Calculated properties

solid SnF4 (I4/mmm), etch reaction SnF4(s) + 3 CH3COOH(g) → SnF(CH3COO)3(g) + 3 HF(g); r²SCAN+rVV10; net reaction energy per atom removed: 1.34 eV
β-ZrF4(100) carrying one extra ZrF4 formula unit, reaction Zr* + 4 F* + Hacnac(g) → ZrF3(acnac)(g) + HF(g) (acnac = 4-iminopent-2-en-2-olate) at the added Zr atom (originally bonded to 6 F), 1.54 nm² cell; RPBE//r²SCAN+rVV10 (remark: r2SCAN+rVV10 missed its lab check on which materials etch); net reaction energy per atom removed: -0.01 eV
(-111) surface of HfF4, reaction Hf* + 4 F* + Hhfac(g) → Hf vacancy + HfF3(hfac)(g) + HF(g) at a top Hf atom (originally bonded to 6 F), 1.78 nm² cell; ωB97M-V//r²SCAN+rVV10 (remark: r2SCAN+rVV10 missed its lab check on which materials etch); net reaction energy per atom removed: 2.77 eV
(110) surface of CuCl, reaction Cu* + Cl* + Hhfac(g) → Cu vacancy + Cu(hfac)(g) + HCl(g) at a top Cu atom (originally bonded to 3 Cl), 1.60 nm² cell; HSE06-D3(BJ)//r²SCAN+rVV10 (remark: r2SCAN+rVV10 missed its lab check on which materials etch; the whole slab distorted, so it may not be the real surface); net reaction energy per atom removed: 3.03 eV
YF3(010) with a single YF3 unit added, reaction Y* + 3 F* + Al(CH3)3(g) → YF2(CH3)(g) + AlF(CH3)2(g) at the added Y atom (originally bonded to 6 F), 1.66 nm² cell; rev-vdW-DF2//r²SCAN+rVV10 (remark: r2SCAN+rVV10 missed its lab check on which materials etch); net reaction energy per atom removed: 3.57 eV
5-coordinated surface site of FeF3 (01-12), reaction Fe* + 3 F* + 3 Al(CH3)3(g) → Fe vacancy + Fe(CH3)3(g) + 3 AlF(CH3)2(g) at a top Fe atom (originally bonded to 5 F), 1.33 nm² cell; r²SCAN+rVV10 (remark: this method missed its lab check on which materials etch); net reaction energy per atom removed: 2.97 eV
α-AlF3(01-12) with one added AlF3 unit, reaction Al* + 3 F* + 3 Htfac(g) → Al(tfac)3(g) + 3 HF(g) (tfac = trifluoroacetylacetonate) at the added Al atom (originally bonded to 5 F), 1.92 nm² cell; r²SCAN+rVV10 (remark: this method missed its lab check on which materials etch); net reaction energy per atom removed: 2.15 eV
HfF4(100), reaction Hf* + 4 F* + 3 Hdmae(g) → Hf vacancy + HfF(dmae)3(g) + 3 HF(g) (dmae = 2-dimethylaminoethoxide) at a top Hf atom (originally bonded to 6 F), 1.52 nm² cell; r²SCAN+rVV10 (remark: this method missed its lab check on which materials etch); net reaction energy per atom removed: 3.48 eV